Simulation summary

| Formula | Case | Theory | Remark | FS segregation energy with the solute in its most stable site on either fracture surface, interstitial site in bulk W as zero (negative = bound) [eV] |
|---|---|---|---|---|
| O impurity at the bcc W Σ7 (321)[-111] symmetric tilt GB | 1 solute atom per 0.94 nm² | r2SCAN meta-GGA | not checked against measurements | -5.51 |